NiAgCu₄(112̄0) (P3̄m1) (7.8 Å thick layer) was studied in vdW-DF-C09 (remark: doubtful: it includes the strain energy of another functional's geometry), where its surface energy per unit area equals 2.06 J/m².